A (102)-oriented surface of stannite-type Cu₂MgSnS₄ was studied in r2SCAN (remark: on (102), next to S and Sn), where its H₂ dissociation barrier starting from the gas-phase molecule at the r2SCAN level equals 0.52 eV, its energy barrier for H₂ dissociation from the molecularly adsorbed state (r²SCAN) equals 0.66 eV, its r2SCAN TS energy for H₂ dissociation relative to the gas-phase molecule and clean surface equals 0.52 eV and its H₂ dissociated-state energy with the fragments next to each other (r2SCAN meta-GGA) equals -0.27 eV. The (301) surface of Mg8Tl (I4/mmm) was studied in r2SCAN (remark: on (301), next to Mg), where its H₂ dissociation barrier starting from the gas-phase molecule at the r2SCAN level equals 0.812 eV, its H₂ dissociated-state energy with the fragments next to each other (r2SCAN meta-GGA) equals -0.25 eV and its r2SCAN TS energy for H₂ dissociation relative to the gas-phase molecule and clean surface equals 0.81 eV. Within r2SCAN, a (130)-oriented surface of Zr₃AlN (Cmcm, no. 63) (remark: on (130), with the saddle 0.38 eV below the gas) is found to have a H₂ dissociation barrier starting from the gas-phase molecule at the r2SCAN level of 0 eV. Within r2SCAN, a (310)-oriented surface of Sc₆As₂S (C2/m, no. 12) (remark: on (310), with the saddle 0.01 eV below the gas) is found to have a H₂ dissociation barrier starting from the gas-phase molecule at the r2SCAN level of 0 eV. Within r2SCAN, a (0001)-oriented surface of CaBi₂Se₄ (R-3m, no. 166) (remark: on (0001), next to Bi and Se) is found to have a H₂ dissociation barrier starting from the gas-phase molecule at the r2SCAN level of 1.847 eV, a H₂ dissociated-state energy with the fragments next to each other (r2SCAN meta-GGA) of 1.67 eV and a r2SCAN TS energy for H₂ dissociation relative to the gas-phase molecule and clean surface of 1.85 eV. A (001)-oriented surface of SbSe₂ (C2/m, no. 12) was studied in r2SCAN (remark: on (001), next to Se), where its H₂ dissociation barrier starting from the gas-phase molecule at the r2SCAN level equals 1.131 eV, its H₂ dissociated-state energy with the fragments next to each other (r2SCAN meta-GGA) equals 0.36 eV and its r2SCAN TS energy for H₂ dissociation relative to the gas-phase molecule and clean surface equals 1.13 eV. A (31-1)-oriented surface of Hf₂Ta₂C₃ (C2/m, no. 12) was studied in r2SCAN (remark: on (31−1), with the saddle 0.16 eV below the gas), where its H₂ dissociation barrier starting from the gas-phase molecule at the r2SCAN level equals 0 eV. The (102) surface of PbYO (P4/nmm) was studied in r2SCAN (remark: on (102), next to O and Y), where its H₂ dissociation barrier starting from the gas-phase molecule at the r2SCAN level equals 0.586 eV, its energy barrier for H₂ dissociation from the molecularly adsorbed state (r²SCAN) equals 0.70 eV, its r2SCAN TS energy for H₂ dissociation relative to the gas-phase molecule and clean surface equals 0.59 eV and its H₂ dissociated-state energy with the fragments next to each other (r2SCAN meta-GGA) equals 0.59 eV. Within r2SCAN, a (11-20)-oriented surface of HgCdTeSe (R3m, no. 160) (remark: on (11−20), next to Hg and Se) is found to have a H₂ dissociation barrier starting from the gas-phase molecule at the r2SCAN level of 1.062 eV, a H₂ dissociated-state energy with the fragments next to each other (r2SCAN meta-GGA) of 0.57 eV and a r2SCAN TS energy for H₂ dissociation relative to the gas-phase molecule and clean surface of 1.06 eV. Within r2SCAN, a (001)-oriented surface of Sr₃Cu₃Zn (Imm2, no. 44) (remark: on the first side of (001), next to Sr and Zn) is found to have a H₂ dissociation barrier starting from the gas-phase molecule at the r2SCAN level of 0.202 eV, a r2SCAN TS energy for H₂ dissociation relative to the gas-phase molecule and clean surface of 0.20 eV and a H₂ dissociated-state energy with the fragments next to each other (r2SCAN meta-GGA) of -0.82 eV. The (110) surface of Ag2HgGeTe4 (I-4) was studied in r2SCAN (remark: on (110), next to Hg and Te), where its H₂ dissociation barrier starting from the gas-phase molecule at the r2SCAN level equals 0.976 eV and its r2SCAN TS energy for H₂ dissociation relative to the gas-phase molecule and clean surface equals 0.98 eV. A (001)-oriented surface of ε-AuSn₂ was studied in r2SCAN (remark: on (001), next to Sn), where its H₂ dissociation barrier starting from the gas-phase molecule at the r2SCAN level equals 1.261 eV, its H₂ dissociated-state energy with the fragments next to each other (r2SCAN meta-GGA) equals 0.59 eV and its r2SCAN TS energy for H₂ dissociation relative to the gas-phase molecule and clean surface equals 1.26 eV. A (11-20)-oriented surface of hexagonal GdSi₂ was studied in r2SCAN (remark: on (11−20), next to Gd and Si), where its H₂ dissociation barrier starting from the gas-phase molecule at the r2SCAN level equals 0.731 eV, its energy barrier for H₂ dissociation from the molecularly adsorbed state (r²SCAN) equals 0.90 eV, its r2SCAN TS energy for H₂ dissociation relative to the gas-phase molecule and clean surface equals 0.73 eV and its H₂ dissociated-state energy with the fragments next to each other (r2SCAN meta-GGA) equals 0.42 eV. Within r2SCAN, a (221)-oriented surface of Ti₃Zn₂N (P4₁32, no. 213) (remark: on the TiZnN side of (221), with the saddle 0.27 eV below the gas) is found to have a H₂ dissociation barrier starting from the gas-phase molecule at the r2SCAN level of 0 eV. A (101)-oriented surface of CuGe₂As₃ (Cc, no. 9) was studied in r2SCAN (remark: on the second side of (101), nearest to As and Ge), where its H₂ dissociation barrier starting from the gas-phase molecule at the r2SCAN level equals 0.266 eV, its energy barrier for H₂ dissociation from the molecularly adsorbed state (r²SCAN) equals 0.39 eV and its r2SCAN TS energy for H₂ dissociation relative to the gas-phase molecule and clean surface equals 0.27 eV. Within the study of a molecule's splitting in DFT (r2SCAN, on a path from the gas that only a learned potential relaxed), a (10-10)-oriented surface of Zr₅Sn₃N (P6₃/mcm, no. 193) (remark: on (10−10)) is found to have a H₂ dissociation barrier starting from the gas-phase molecule at the r2SCAN level of 0 eV. Within the study of a molecule's splitting in DFT (r2SCAN, on a path from the gas that only a learned potential relaxed), a (111)-oriented surface of PuNiC₂ (Amm2, no. 38) (remark: on the PuNi side of (111)) is found to have a H₂ dissociation barrier starting from the gas-phase molecule at the r2SCAN level of 0 eV. Within r2SCAN, a (01-18)-oriented surface of Mg₃Ag₄In (R-3m, no. 166) (remark: on (01−18), next to Ag and Mg) is found to have a H₂ dissociation barrier starting from the gas-phase molecule at the r2SCAN level of 0.772 eV and a r2SCAN TS energy for H₂ dissociation relative to the gas-phase molecule and clean surface of 0.77 eV. A (131)-oriented surface of CuMg₅O₆ (C2/m, no. 12) was studied in r2SCAN (remark: on (131), next to Cu and O), where its H₂ dissociation barrier starting from the gas-phase molecule at the r2SCAN level equals 0.618 eV, its energy barrier for H₂ dissociation from the molecularly adsorbed state (r²SCAN) equals 0.68 eV, its r2SCAN TS energy for H₂ dissociation relative to the gas-phase molecule and clean surface equals 0.62 eV and its H₂ dissociated-state energy with the fragments next to each other (r2SCAN meta-GGA) equals 0.24 eV. A (0001)-oriented surface of Au₂Sn₃ (P6₃/mmc, no. 194) was studied in r2SCAN (remark: on (0001), next to Au and Sn), where its H₂ dissociation barrier starting from the gas-phase molecule at the r2SCAN level equals 1.203 eV, its r2SCAN TS energy for H₂ dissociation relative to the gas-phase molecule and clean surface equals 1.20 eV and its H₂ dissociated-state energy with the fragments next to each other (r2SCAN meta-GGA) equals 0.47 eV. The (10-11) surface of Pt2AuIn4 (R-3m) was studied in r2SCAN (remark: on (10−11), next to Pt), where its H₂ dissociation barrier starting from the gas-phase molecule at the r2SCAN level equals 0.534 eV and its r2SCAN TS energy for H₂ dissociation relative to the gas-phase molecule and clean surface equals 0.53 eV. Within r2SCAN, a (0001)-oriented surface of Y₄AlN₃ (P6₃/mmc, no. 194) (remark: on the Y side of (0001), next to Y) is found to have a H₂ dissociation barrier starting from the gas-phase molecule at the r2SCAN level of 0.06 eV, a H₂ dissociated-state energy with the fragments next to each other (r2SCAN meta-GGA) of -2.48 eV and a r2SCAN TS energy for H₂ dissociation relative to the gas-phase molecule and clean surface of 0.06 eV. The (010) surface of Pb5TeO8 (P21/c) was studied in r2SCAN (remark: on (010), nearest to O), where its H₂ dissociation barrier starting from the gas-phase molecule at the r2SCAN level equals 0.776 eV and its r2SCAN TS energy for H₂ dissociation relative to the gas-phase molecule and clean surface equals 0.78 eV. Within r2SCAN, the (001) surface of NiGaAlO4 (Imma) (remark: on (001), with the saddle 0.14 eV below the gas) is found to have a H₂ dissociation barrier starting from the gas-phase molecule at the r2SCAN level of 0 eV.